First-principles data

Within DFT (LDA), the point defect Al(Si)× in NaAlSi in P4/nmm, #129 (24-atom host supercell, chemical potentials taken from the elemental phases) (remark: doubtful: it includes the strain energy of another functional's geometry) is found to have a formation energy E_f of 0.70 eV.
Within DFT-PBEsol, YCu4Al2 in I4/mmm is found to have a near-Fermi-level density of states (DOS, window half-width ≈ 0.4 eV) of 0.364 states/eV per atom.
Hf2RuGe2 in P4/mbm, #127 was studied in SevenNet-0 (machine-learned potential), where its ΔH_f equals -0.71 eV per atom.
The point defect Cd(Ga) in SrMgZnGa2 in I-4m2, #119 (on 1 of 10 sublattice sites) was studied in GAM (remark: doubtful: it includes the strain energy of another functional's geometry), where its substitution energy equals 0.56 eV.
Within hybrid DFT (HSE06), the (11-20) surface of LiVSe2 in R3m (10.1 Å film) is found to have an IP of 5.29 eV.
Within r2SCAN+SOC, the point defect V(Ga)× in Nb3GaC in Cmcm, #63 (30-atom host supercell, chemical potentials taken from the elemental phases) (remark: doubtful: it includes the strain energy of another functional's geometry) is found to have a formation energy E_f of 3.26 eV.
Within DFT-PBEsol, a (11-20)-oriented Pt2PdNi3 surface in P3m1, #156 (6.7 Å thick) is found to have a near-Fermi-level density of states (DOS, window half-width ≈ 0.2 eV) of 1.688 states/eV per atom, a spin polarisation of the electronic states near the Fermi level of -57.00 % and a highest spin magnetic moment among all atomic sites of 0.905 Bohr magnetons.
Within DFT (r2SCAN), HgHfTiAg in Cmm2, #35 is found to have a near-Fermi-level density of states (DOS, window half-width ≈ 0.4 eV) of 0.519 states/eV per atom, a Hill-averaged shear modulus G_H of 43.12 GPa, a Young's modulus (Voigt–Reuss–Hill average) of 114.7 GPa, a ν (Hill average) of 0.330, an isotropic aggregate V_P of 3.832 km/s and a transverse elastic wave velocity in the polycrystal of 1.932 km/s.
ordered Ga1.5Al1.5N2As in P3m1, #156 was studied in DFT (LDA), where its near-Fermi-level density of states (DOS, window half-width ≈ 0.4 eV) equals 0.125 states/eV per atom.
A neutral Cd vacancy (site 2 of 2) in Mg3Cd3Zn2Se8 in P-4 (32-atom cell, from the pure elements) was studied in DFT (r2SCAN), where its formation energy E_f equals 3.93 eV.
Within DFT-PBEsol, a (1 1 0)-oriented CrRuIrGa surface in F-43m, #216 (6.3 Å thick) (remark: not the ground state) is found to have a near-Fermi-level density of states (DOS, window half-width ≈ 0.2 eV) of 1.202 states/eV per atom, a spin polarisation of the electronic states near the Fermi level of 36.19 % and a highest spin magnetic moment among all atomic sites of 2.237 Bohr magnetons.
Within DFT-PBEsol, MnFe14Ga in Cmmm, #65 is found to have a near-Fermi-level density of states (DOS, window half-width ≈ 0.4 eV) of 0.993 states/eV per atom, a spin polarisation of the electronic states near the Fermi level of 24.98 % and a highest spin magnetic moment among all atomic sites of 2.260 Bohr magnetons.
Within r2SCAN+rVV10, a (10-10)-oriented Al5Si surface in P-62m, #189 (12.7 Å thick) (remark: doubtful) is found to have a near-Fermi-level density of states (DOS, window half-width ≈ 0.2 eV) of 0.398 states/eV per atom.
The point defect Te(Se) (2-fold site) in a sheet of WSnS2Se2 (x_Te = 25%) was studied in DFT (LDA), where its near-Fermi-level density of states (DOS, window half-width ≈ 0.4 eV) equals 0.428 states/eV per atom.
Within DFT (LDA), the (010) surface of Mg2Si in Pnma (10.4 Å film) is found to have a work function of 4.14 eV.
Within DFT-PBEsol, the point defect V(Sb)× (site 2 of 3) in ordered GaP0.125As0.5Sb0.375 in R3m, #160 (48-atom host supercell, chemical potentials taken from the elemental phases) (remark: doubtful) is found to have a formation energy E_f of 1.99 eV.
A (100) film of CoCu2Al4 (about 12 Å thick (on the ordered crystal's own axes), with Sn for the outermost Al) was studied in hybrid DFT (HSE06), where its work function equals 4.17 eV.
Within WC, the (100) surface of MgCu5 in C2/m (3.9 Å film) is found to have a work function of 4.25 eV.
Mo5Al in C2/m, #12 was studied in DFT-PBEsol, where its V/N equals 15.2 Å3/atom.
a (0 0 1)-oriented Ti3Ni surface in Cmcm, #63 (8.2 Å thick) was studied in vdW-DF2, where its near-Fermi-level density of states (DOS, window half-width ≈ 0.2 eV) equals 1.514 states/eV per atom.
Within DFT-PBEsol, a (1 1 0)-oriented MoCoSi surface in F-43m, #216 (5.8 Å thick) is found to have an average nearest-neighbor distance of 2.306 Å, a slab thickness between the outermost nuclei of 4.018 Å and a minimum atomic pair distance r_min of 2.236 Å.
a (11-20)-oriented Ag5Cu2 surface in R-3m, #166 (7.0 Å thick) was studied in DFT (LDA) (remark: doubtful), where its near-Fermi-level density of states (DOS, window half-width ≈ 0.2 eV) equals 0.334 states/eV per atom.
Within DFT (r2SCAN), Zn substituting for Ni (site 1 of 6) in Co5Pt3Ni6 in P3m1 (5.56% Zn) is found to have a near-Fermi-level density of states (DOS, window half-width ≈ 0.4 eV) of 0.975 states/eV per atom, a spin polarisation of the electronic states near the Fermi level of -68.00 %, a total spin magnetic moment of the cell of 42.32 Bohr magnetons and a highest spin magnetic moment among all atomic sites of 2.028 Bohr magnetons.
Within hybrid DFT (HSE06), a (1 0 1)-oriented Sc5PtAu4 surface in P4/mmm, #123 (13.2 Å thick) is found to have a near-Fermi-level density of states (DOS, window half-width ≈ 0.2 eV) of 0.462 states/eV per atom.
a (1 1 0)-oriented Mg2Y3Ag surface in P4/mmm, #123 (7.8 Å thick) was studied in BLYP (remark: doubtful: it includes the strain energy of another functional's geometry), where its surface energy σ equals 0.84 J/m².
Br substituting for Mg in MgC2 in P42/mnm (1 in 16) was studied in r2SCAN+rVV10, where its total spin magnetic moment of the cell equals 1 Bohr magnetons and its highest spin magnetic moment among all atomic sites equals 0.309 Bohr magnetons.
W2CoNi2Si4 in Imm2, #44 was studied in DFT-PBEsol, where its calculated bandgap energy equals 0.00 eV.
Within DFT (r2SCAN), the point defect V(Co)× (next to 12 Ni) in Co3Ni7 in C2/m, #12 (simulation box of 30 atoms) is found to have a near-Fermi-level density of states (DOS, window half-width ≈ 0.4 eV) of 0.972 states/eV per atom, a spin polarisation of the electronic states near the Fermi level of -70.61 %, a total spin magnetic moment of the cell of 30.49 Bohr magnetons and a highest spin magnetic moment among all atomic sites of 2.067 Bohr magnetons.
Within hybrid DFT (HSE06), the point defect Zn(Ga) in Ga2Se5 in I4/m, #87 (on 1 of 8 sublattice sites) is found to have a calculated largest eigenvalue gap in the neighborhood of the Fermi level of 2.376 eV and a calculated energy gap between occupied and unoccupied states of 0.000 eV.
Within DFT (r2SCAN), Ge substituting for Sb in In4PAsSb2 in P-4m2 (1 in 8) is found to have a lattice parameter a of 4.404 Å, a lattice constant c of 12.61 Å, a mean dopant–neighbour distance over the 4 closest atoms of 2.625 Å and a ΔV_atom/V_atom of -1.432 %.
The point defect B(i)× in Pd12AgSn3 in P4/mmm, #123 (simulation box of 32 atoms) was studied in optB88-vdW (remark: doubtful), where its near-Fermi-level density of states (DOS, window half-width ≈ 0.4 eV) equals 0.522 states/eV per atom.
Cs2WBr6 in Fm-3m, #225 was studied in BEEF-vdW, where its near-Fermi-level density of states (DOS, window half-width ≈ 0.2 eV) equals 1.413 states/eV per atom.